Y2PtGe (Amm2), neutral Pt vacancy / r²SCAN / net magnetic moment of the vacancy supercell relative to the pristine supercell: 0.00 μB
Lu14AgBi16InO48 (#1) / r2SCANh / ΔHf: -2.3 eV per atom
La3ZnAlSeS6 (#4) / r2SCAN+rVV10 / bulk modulus B0: 64 GPa
Pr2SiO4Te (#57) / the study of doping limits (r2SCAN, against HSE06's band edges) / p-type Fermi level limit above Ev: -0.08 eV